Computed values

formula; symmetry; method; result
VPt9Al2; P4/mmm; r²SCAN; "Js 0.062 T; spin polarization P at the Fermi energy 15 %"
Mn3AlTe6; Pm; r2SCAN+rVV10; "Js 0.50 T; spin polarization P at the Fermi energy 100 %"
TaW2Se2S4; P3m1; r2SCAN+rVV10; "Js 0.053 T; spin polarization P at the Fermi energy -8 %"
Li2CaNbF8; I-4; r²SCAN; Js 0.087 T
CrCo3Ni4; I4/mmm; r²SCAN; "Js 1.27 T; spin polarization P at the Fermi energy -26 %"
Y8GaAl2; C2/m; r²SCAN; "Js 0.031 T; spin polarization P at the Fermi energy -19 %"
RbNa2Np2O7; I4/mmm; r²SCAN; Js 0.064 T
Ni5Rh2Pt2; C2/m; r²SCAN; "Js 0.73 T; spin polarization P at the Fermi energy -61 %"
(NH4)2CuCl4·2H2O; P42/mnm; r2SCAN+rVV10; Js 0.054 T
Sr3BiO6; R-3; r²SCAN; "Js 0.067 T; spin polarization P at the Fermi energy -100 %"
ordered Y3In0.5Al0.5; P4/mmm; r²SCAN; "Js 0.17 T; spin polarization P at the Fermi energy 41 %"
Rb2CrF6; Fm-3m; r2SCAN+U; Js 0.15 T